Calculated properties

| compound | case | method | remark | result |
|---|---|---|---|---|
| adsorbate-free Si(100) with p(2×2) dimer buckling | reaction GeCl4 → GeCl3* + Cl*, surface cell area 1.18 nm² | HSE06-D3(BJ)//r2SCAN+rVV10 | not checked against measurements | reaction energy with the products still adsorbed, referenced to the separated reactants -3.44 eV |
| the reaction Ti(NH2)Cl3* → TiCl3* + NH2* on N/Ti-terminated TiN(100) | - | r2SCAN+rVV10//rev-vdW-DF2 | this method puts whole depositions too far uphill | ΔEr (each adsorbed species calculated separately) 1.65 eV |
| amorphous SiO2 with 4.1 OH per nm², carrying the product of O-H* + RuCp2 → O-Ru(C5H5)* + CpH | reaction Ru(C5H5)* + H2 → RuH* + CpH, surface cell area 1.45 nm² | rev-vdW-DF2//r2SCAN+rVV10 | not checked against measurements; one patch of a glass that a learned potential made; the precursor's own reaction is doubtful; the slab has a lower form | reaction energy with the products still adsorbed, referenced to the separated reactants 0.09 eV; energy of the separated products relative to the separated reactants 4.14 eV; reaction energy including product desorption, relative to the separated reactants, with the surface annealed 2.95 eV; energy required to desorb the gaseous product 4.05 eV |
| bare C54-phase TiSi2(001) | reaction [C4H9S]* + MoCl5 → Cl* + [C4H9S]MoCl4 at a full inhibitor layer of butanethiol (bound by BuSH → C4H9S* + H*; 5.1 per nm²), less one molecule per cell,, surface cell area 1.57 nm² | r2SCAN+rVV10 | not checked against measurements; the slab has a lower form | energy of the separated products relative to the separated reactants 0.08 eV |
| loss of one H atom from adsorbed CH3C(C)CC(CH)CH2 to the Ru(10-15) surface, leaving CH2C(C)CC(CH)CH2* and H* | - | optB88-vdW//rev-vdW-DF2 | not checked against measurements | ΔEr (each adsorbed species calculated separately) -0.41 eV |
| Mo(110) with 5.4×10¹⁴ Cl/cm² on its terrace | etch step *MoO2 + *Cl → MoO2Cl(g) (the Mo is an adatom, and takes Cl from the terrace), 1.12 nm² supercell | rev-vdW-DF2//r2SCAN+rVV10 | not checked against measurements; the initial surface has a lower form; the product is barely a minimum | reaction energy to the adsorbed products, before desorption 0.10 eV |
| elementary step CH3C(CH3)NCHC* + * → CH3C(CH2)NCHC* + H* on NiSi2(111) with Si termination | - | r2SCAN+rVV10//rev-vdW-DF2 | not checked against measurements | ΔEr (each adsorbed species calculated separately) -0.08 eV |
| otherwise clean Si(001)-2×1, with its top three layers of Ge | reaction H* + H* → H2(g) (recombinative desorption) at neighbouring atoms of two dimers in one row (Ge-H and Ge-H), 2.36 nm² cell | HSE06-D3(BJ)//r2SCAN+rVV10 | not checked against measurements; a state with two lone dangling bonds may have a lower, spin-polarized form | reaction energy ΔEr to the isolated products 0.91 eV; reaction energy to the adsorbed products, before desorption 1.13 eV |
| bond-breaking step that turns adsorbed CH3CH(CH3)CH3 into adsorbed CH3CH(CH2)CH3 plus hydrogen adatom on Al/Rh-terminated RhAl(110) | - | rev-vdW-DF2 | not checked against measurements | ΔEr (each adsorbed species calculated separately) 0.39 eV |
| AlN (amorphous) | reaction Al-N + HCl → Al-Cl + H-N of one molecule with one Al-N bond, at one representative 1.89 Å Al–N bond, attacked Al coordinated by 4 N, leaving N by 4 Al at 100°, 121° and 122° to that bond | r2SCAN+rVV10 | this method missed its lab check on reaction energies; a learned potential made the glass; other bonds change too; the search is unsure in glasses with a metal; the molecule falls apart with no barrier; the attacked bond doesn't fully break | reaction energy ΔE referenced to the isolated molecule and the bare glass, negative if favorable 2.46 eV |
| fluorinated bixbyite In2O3(111) with 3.4 F/nm² | ligand transfer F* + SOCl2 → Cl* + SOFCl, which hands Cl to a top In atom (originally bonded to 3 O and 3 F), 1.78 nm² supercell | rev-vdW-DF2//r2SCAN+rVV10 | not checked against measurements; the product has a lower form | net reaction energy including product desorption, relative to the separated reactants 1.07 eV; ΔE_des of the gaseous product 0.61 eV |
| the reaction Si2Cl6* → SiCl2SiCl3* + Cl* on Si-terminated hexagonal MoSi2(10-11) | - | rev-vdW-DF2 | not checked against measurements | ΔEr (each adsorbed species calculated separately) -0.94 eV |
| clean (110) surface of tungsten | reaction Hf(NMe2)4 → Hf(NMe2)3* + NMe2* (Hf(NMe2)4 = tetrakis(dimethylamido)hafnium) at a full inhibitor layer of iodoethane (bound by EtI → C2H4* + I* + ½ H2; 2.7 per nm²), surface cell area 1.48 nm² | rev-vdW-DF2//r2SCAN+rVV10 | not checked against measurements; the inhibitors move aside, over an unknown barrier | reaction energy with the products still adsorbed, referenced to the separated reactants -0.39 eV |
| reaction Rh(CH2CHCHCH)(Cp)* → Rh(Cp)* + CH2CHCHCH* on Rh(111) | - | optB88-vdW//rev-vdW-DF2 | this method puts whole depositions too far uphill | ΔEr (each adsorbed species calculated separately) 0.01 eV |
| the reaction CH3O* → HCHO* + H* on Al-terminated Al3Ti(110) | - | optB88-vdW//rev-vdW-DF2 | not checked against measurements | ΔEr (each adsorbed species calculated separately) 0.82 eV |
| bond scission in Mo(HCl)(NH)Cl* to give Mo(NH)Cl* and HCl* on a β-Mo2N(001) slab terminated by Mo and N atoms | - | r2SCAN+rVV10//rev-vdW-DF2 | this method puts whole depositions too far uphill | ΔEr (each adsorbed species calculated separately) -0.06 eV |
| step in which adsorbed CCHCHCCCH2CC and adsorbed O react to give adsorbed CCHCHCCCHCC and adsorbed OH on Ir(211) | - | optB88-vdW//rev-vdW-DF2 | not checked against measurements | ΔEr (each adsorbed species calculated separately) 0.41 eV |
| hydroxylated bixbyite Y2O3(111), with 3.1 bridging OH per nm² | reaction OH* + aniline → NHPh* + H2O (surface group's replacement), 1.94 nm² cell | r2SCAN+rVV10 | not checked against measurements; the product isn't quite the equation's | overall reaction energy, from separated reactants to separated products 0.68 eV; reaction energy from separated reactants to adsorbed products, before desorption -0.69 eV; energy of desorption of the gaseous product 1.37 eV |
| the reaction SiCl* → Cl* + Si* on Si-terminated IrSi(011) (axes b < a < c) | - | rev-vdW-DF2 | not checked against measurements | ΔEr (each adsorbed species calculated separately) -0.21 eV |
| the reaction CHNH* → HCN* + H* on Si-terminated ZrSi2(021) (axes c < a < b) | - | r2SCAN+rVV10//rev-vdW-DF2 | not checked against measurements | ΔEr (each adsorbed species calculated separately) -0.15 eV |
| hydroxylated monoclinic ZrO2(-111) with 4.5 bridging OH nm⁻² | reaction O-H* + MoO2Cl2 → O-MoOCl2(OH)*, surface cell area 1.33 nm² | optB88-vdW//r2SCAN+rVV10 | not checked against measurements | reaction energy with the products still adsorbed, referenced to the separated reactants -2.31 eV |
| amorphous HfO2 with 6.7 OH per nm², carrying the product of O-H* + MoO2Cl2 → O-MoO2Cl* + HCl | reaction MoO2Cl* + H2 → MoHO2* + HCl, surface cell area 1.19 nm² | rev-vdW-DF2//r2SCAN+rVV10 | not checked against measurements; one patch of a glass that a learned potential made; the gaseous product is hardly bound there | reaction energy with the products still adsorbed, referenced to the separated reactants 1.25 eV |
| loss of one H atom from adsorbed CH3CHCO to the Co(0001) surface, leaving CH2CHCO* and H* | - | optB88-vdW//rev-vdW-DF2 | not checked against measurements | ΔEr (each adsorbed species calculated separately) -0.23 eV |
| β-Si3N4 (0001) surface with NH2 and NH densities of 6.0 and 6.0 nm⁻², respectively | reaction N-H* + Si2Cl6 → N-Si(SiCl3)Cl2* + HCl (first ligand exchange; SiCl3 = trichlorosilyl), 1.50 nm² supercell | ωB97M-V//r2SCAN+rVV10 with a CCSD(T) cluster correction | not checked against measurements; other bonds change too | overall reaction energy, from separated reactants to separated products -0.46 eV; reaction energy from separated reactants to adsorbed products, before desorption -1.17 eV; energy of desorption of the gaseous product 0.72 eV |